Computed values

orthorhombic Sn$_2$Ni$_3$Ca$_2$ (space group Pmma); r²SCAN; nickel 3d occupation number per atom 9.0; band center ε_3d − E$_F$ of occupied Ni states -1.63 eV; tin 5s occupation number per atom 1.6; band center ε_5s − E$_F$ of occupied Sn states -7.85 eV; tin 5p occupation number per atom 3.6; band center ε_5p − E$_F$ of occupied Sn states -2.71 eV
cubic GaFe$_{10}$B$_3$ (space group Fm-3m); r²SCAN; boron 2p occupation number per atom 2.9; band center ε_2p − E$_F$ of occupied B states -4.42 eV